a shorted capacitor of polar (Pca21) Hf0.5Zr0.5O2 (001) between Ti-ended TiN(111) electrodes, 8 cation planes thick, ordered alloy, rock-salt TiN strained to fit the film, abrupt single-domain model, polarization counted from cubic fluorite, polarized from bottom to top, with one added H atom in the bottom electrode, one per 79 Å², neutral cell
functional: PBEsol on r2SCAN+rVV10 geometries
remark: not checked against measurements; the film became distorted at an interface
formation energy of the added H, relative to H₂ at 0 K, uncorrected: 1.83 eV